DFT results

Compound & Case & Theory & Remark & Stable charge across the gap of 4H-SiC [e] \\
\hline
O vacancy in the near-interface region of the SiO$_{2}$/4H-SiC stack with polar interfaces, model 3 & 0.6 Å into the amorphous SiO2 from interface 2, the C face, (000-1), of 4H-SiC against SiO2, at a site bonded to 1 C + 1 Si & HISS & one site in one model; shallow levels aren't counted & 0.00 \\